Simulation summary

Q: What does GGA-PBE give for a 2D sheet of CdI<sub>2</sub> (biaxially strained in plane by -2%)?
A: The CBM depth below vacuum is 3.86 eV.